Computed values

Task: estimate the DFT-PBEsol result for Sn2Ge3S2Te3 in Cm (+1% [100] uniaxial strain, lateral dimensions fixed) (remark: without LO-TO splitting).
Answer: top zone-centre optical mode 231 cm⁻¹

Task: estimate the DFT-PBEsol result for Al3BN2P2 in P-4m2 ((001) biaxial strain, ε = +2.4%).
Answer: total energy per atom referenced to zero strain 9.582 meV per atom and average in-plane stress (σxx + σyy)/2 (tensile > 0) 4.858 GPa

Task: estimate the DFT-HSE06 result for InTaO4 in F-43m.
Answer: calculated band gap Eg 5.78 eV

Task: estimate the DFT (LDA) result for Ga3AlP2As2 in Cmm2.
Answer: formation energy per atom -0.39 eV/atom

Task: estimate the DFT-r2SCAN result for In5AlAs3Bi3 in P3m1 (keeping the In5AlAs3Sb3 lattice).
Answer: nearest-neighbor distance averaged over all atoms 2.636 Å and ⟨d⟩ from the Bi site to its 4 NNs 2.798 Å

Task: estimate the PET-MAD-S 1.6 (machine-learned potential) result for K2PbGeBr6 in R3 (remark: without LO-TO splitting).
Answer: top zone-centre optical mode 161 cm⁻¹

Q: What does DFT-r2SCAN give for W4GaGe in P4/mmm?
A: The density is 15.79 g/cm³, the nearest-neighbor distance averaged over all atoms is 2.706 Å, the a is 3.264 Å, the lattice parameter c is 8.668 Å and the ⟨d⟩ from the W site to its 14 NNs is 2.899 Å.

Task: estimate the DFT-HSE06 result for hexagonal CdTe (+4.5% shear deformation between [11-20] and [1-100]).
Answer: lowest Γ-point phonon frequency excluding acoustic modes (imaginary reported as negative) 29.89 cm⁻¹

Task: estimate the DFT-HSE06 result for Ag3BiTe4 in C2/m (remark: without LO-TO splitting).
Answer: top zone-centre optical mode 170 cm⁻¹

Q: What does DFT-PBEsol give for Zn2Sn2Bi3As in C2 (remark: without LO-TO splitting)?
A: The top zone-centre optical mode is 229 cm⁻¹.

Q: What does DFT-PBEsol give for Ag2ZnAsS4 in I-42m?
A: The formation energy per atom is -0.19 eV/atom.

Q: What does PBEsol+SOC give for Mn2OsSi in Pmmm (keeping the Mn2FeSi lattice)?
A: The net magnetic moment μ is 0.53 μB/atom.